DFT results

r²SCAN gives Mn4Fe4N (I4/mmm) a volume per atom of 12.2 Å³/atom.

r2SCAN+rVV10 predicts that CuCr2Se4 (Fd-3m, no. 227) has a heat of formation of -0.71 eV/atom.

r²SCAN predicts that WMn2B2 (Cmmm, no. 65) has a density of 10.70 g cm⁻³, a ΔE vs. competing phases of 59 meV/atom, a cohesive energy per atom of 5.71 eV/atom and a DOS at EF of 0.44 per eV per atom.

r²SCAN predicts that Li5Mn3Sb4 (P-43m, no. 215) has a maximum atomic magnetic moment μ_max of 4.38 μB, a magnetic polarization J of 0.60 T, an abs(P(EF)) of 100 % and an energy of the lowest non-ferromagnetic order relative to the ferromagnetic state of 17.3 meV per magnetic atom.

HSE gives Cs3Zn4Sb5O18 (P-62c, no. 190) a theoretical bandgap energy of 3.75 eV.

r2SCAN+U predicts that LiNi2F6 (P312, no. 149) has a maximum atomic magnetic moment μ_max of 2.22 μB and a magnetic polarization J of 0.60 T.

GGA-PBE gives Ta3CoB6 (Pmmn) a heat of formation of -0.66 eV/atom.

HSEsol gives AgBr2 (I-4, no. 82) a volume per atom of 32.3 Å³/atom.

r2SCAN+rVV10 predicts that CaRu2GeAs (I4mm) has a theoretical bandgap energy of 0.00 eV.

r²SCAN predicts that germanium (I4/mmm, no. 139) has a density of 5.87 g cm⁻³, a ΔE vs. competing phases of 300 meV/atom, a cohesive energy per atom of 3.58 eV/atom and a DOS at EF of 0.36 per eV per atom. Measurements on Ge (Fd-3m) find a cohesive energy of 3.9 eV per atom (approximate value). Measurements on Ge (cubic, Fd-3m) find a density of 5.323 g/cm³ (298 K).

r²SCAN gives SrHg2 (P6/mmm, no. 191) a density of 9.45 g cm⁻³, a ΔE vs. competing phases of -55 meV/atom, a cohesive energy per atom of 1.47 eV/atom and a DOS at EF of 0.54 per eV per atom.

GGA-PBE predicts that orthorhombic perovskite EuVO3 has a theoretical bandgap energy of 0.00 eV.

r²SCAN predicts that Rb2PbCl2F4 (I4/mmm, no. 139) has a density of 3.55 g cm⁻³, a ΔE vs. competing phases of 9 meV/atom and a cohesive energy per atom of 3.43 eV/atom.

GGA-PBE gives BaPd2Si2 (I4/mmm, no. 139) a net magnetic moment μ of 0.00 μ_B/atom.

r2SCAN+U gives K2CoPdF6 (P-1, no. 2) (remark: the magnetic order is undecided) a net magnetic moment μ of 0.00 μ_B/atom.

r²SCAN gives Ti3Os2Ir (P-3m1, no. 164) a theoretical bandgap energy of 0.00 eV.

r2SCAN+U gives CdNi2O3 (P-3m1, no. 164) a density of 7.43 g cm⁻³ and a ΔE vs. competing phases of 57 meV/atom.

HSE predicts that TlScTe2 (R-3m, no. 166) has a theoretical bandgap energy of 0.51 eV.

r²SCAN gives NaFeO(SO4) (C2/c, no. 15) a maximum atomic magnetic moment μ_max of 3.61 μB, a magnetic polarization J of 0.00 T and an energy of the lowest non-ferromagnetic order relative to the ferromagnetic state of -250 meV per magnetic atom.

r²SCAN predicts that Rh8Hg2Cd3Sn3 (Pm-3m, no. 221) has a net magnetic moment μ of 0.00 μ_B/atom.

r2SCAN+rVV10 predicts that TlMn2CrO6 (Cm, no. 8) has a shear modulus of 32 GPa and an E of 83 GPa.

HSE predicts that RbNdS2 (R-3m, no. 166) (remark: 4f levels left out) has a theoretical bandgap energy of 3.06 eV.

r²SCAN predicts that KNaSn2Bi2 (P6_3mc, no. 186) (no spin) has a heat of formation of -0.29 eV/atom.

r²SCAN gives CoBeSi (Fdd2, no. 43) a net magnetic moment μ of 0.00 μ_B/atom.